Computed values

low-density a-InGaZnO4 (4.75 g/cm³) with interstitial H was studied in DD-PBE0 (remark: a learned potential made the glass; not checked against measurements; in r2SCAN it would probably ionise first at some sites), where its standard deviation over sites of the lowest single-hop barrier (charge -1, H moves among the metals) equals 0.36 eV. Within hybrid DFT (HSE06), an O vacancy holding one H in amorphous In-Zn oxide (In:Zn = 1:3) (remark: a learned potential made the glass; not checked against measurements; in r2SCAN it would probably ionise first at some sites) is found to have a standard deviation over sites of the lowest single-hop barrier (charge +1, from H on metal to a hydroxyl) of 0.29 eV.